Calculated properties

r²SCAN gives Pd2 Sn1 Sr5 (space group I4/mcm, tetragonal) a net magnetic moment μ of 0.0 μB per atom.
HSE06 predicts that Au7Zn2Ga (space group C2/c) has a calculated band-gap energy of 0.0 eV.
r²SCAN predicts that Ca1 Ni1 Pt2 (space group R-3m, rhombohedral) has a net magnetic moment μ of 0.1 μB per atom.
r²SCAN gives Al1 Ni6 Sc5 (space group Immm, orthorhombic) a spectral width of the indefinite-permittivity range of 0.00 eV and an average imaginary part of the interband relative permittivity (800–2500 nm) of 22.
r2SCAN+U predicts that Co1 Cu3 F12 Rb2 (space group C2/m, monoclinic) has a m(Co) of 3.04 Bohr magnetons.
r²SCAN predicts that Ca1 Mg5 Sn2 (space group Immm, orthorhombic) has a number of electrons in occupied 5s states per Sn atom of 1.8, an occupied Sn 5s band center relative to the Fermi level of -7.70 eV, a number of electrons in occupied 5p states per Sn atom of 4.5 and an occupied Sn 5p band center relative to the Fermi level of -2.49 eV.
r²SCAN predicts that As2 In1 O8 Sc1 (space group I-4m2, tetragonal) has a cell volume per atom of 12 Å3/atom.
r2SCAN+U+rVV10 gives I5 Mn1 Na2 (space group Cm, monoclinic) a ΔE_f of -0.9 eV atom⁻¹.
r²SCAN gives CaY3Pd12 (space group P4/mmm) an orbital-resolved DOS at E_F for Ca 3d (eV⁻¹ per Ca atom) of 0.27, an orbital-resolved DOS at E_F for Y 4d (eV⁻¹ per Y atom) of 0.37 and an orbital-resolved DOS at E_F for Pd 4d (eV⁻¹ per Pd atom) of 0.36.
r²SCAN predicts that LaPtCrO6 (space group P-31c) has a K/G of 3.22, a longitudinal wave speed c_L of 5.57 km/s, a v_t of 2.61 km/s, a mean sound velocity v_m of 2.94 km/s, a Θ_D of 373 K and a minimal lattice thermal conductivity (k_min) of 1.1 W/mK.
r2SCAN+rVV10 gives C12H9ClN2O4 (space group P-1, triclinic) a bandgap pressure coefficient α_P of -160 meV/GPa, a calculated hydrostatic deformation potential of the gap (dE_g/dlnV) of 2.22 eV, a calculated logarithmic volume derivative of the minimum direct bandgap of 2.19 eV and a hydrostatic bulk modulus of 13.9 GPa.
r2SCAN+rVV10 gives As1 La3 Sb2 (space group Immm, orthorhombic) a cell volume per atom of 33 Å3/atom.